First-principles data

monoclinic Sr4SbNBr2 in P21/m
functional: DFT-HSE06
calculated band gap Eg: 1.04 eV

rhombohedral Cu2MoBr6 in R-3
functional: DFT (LDA)
magnetic moment per atom: 0.22 μB per atom

CuGa2Te4 in I-42m, started as I-42m
functional: DFT-r2SCAN
density of states within about 0.2 eV of the Fermi energy: 0.484 states/eV per atom
arithmetic mean of the Voigt and Reuss shear moduli: 16.86 GPa
Young's modulus E in the Hill approximation: 43.63 GPa
C11: 51.47 GPa
C12: 32.42 GPa
C13: 25.08 GPa

tetragonal Tl2ZnF4 in I4/mmm
functional: SG4
mean atomic volume: 16.8 Å³/atom

trigonal PdNi6Sn4 in P3m1
functional: DFT-PBEsol
heat of formation: -0.22 eV atom⁻¹

trigonal W2NbS2Se2Te2 in P3m1
functional: HSE06+D3(BJ)
calculated band gap Eg: 0.00 eV

monoclinic VMo2NbO8 in P2/m, (100) biaxial strain, ε∥ = +1%, ε⊥ = 0
functional: DFT-r2SCAN
average nearest-neighbour interatomic distance: 1.973 Å
min. O–1NN distance: 1.931 Å
longest center-to-vertex distance in the O coordination polyhedron: 2.053 Å

rhombohedral Zr6O3N in R3
functional: DFT-PBEsol
density of states within about 0.4 eV of the Fermi energy: 0.415 states/eV per atom

orthorhombic OsF2I2 in Cmmm
functional: r2SCAN+rVV10
remark: doubtful: the result may have an error that comes from the set-up or the analysis
maximum spin magnetic moment on a single atom: 1.073 μB

hexagonal Sc4InSnC2 in P-6m2
functional: DFT-HSE06
C33: 217.7 GPa
C44: 59.95 GPa
polycrystalline Poisson's ratio ν (Hill average): 0.210
aggregate compressional wave velocity VP: 6.202 km/s
transverse sound velocity vt of the polycrystalline aggregate: 3.757 km/s
Debye characteristic temperature from elastic data: 468.8 K

trigonal ScAgP2Se6 in P-31c
functional: rev-vdW-DF2
mean atomic volume: 24.2 Å³/atom

high-temperature La2WO6, ε_biax = -0.75% in the (001) plane
functional: DFT-PBEsol
static εr: 21.4